- Si at the Σ5 (210)[001] symmetric tilt grain boundary in bcc W, one solute atom per 0.90 nm²: r2SCAN (remark: not checked against measurements) E_seg^FS (substitutional site in bulk W → as-cleaved surface site, negative = bound) -2.81 eV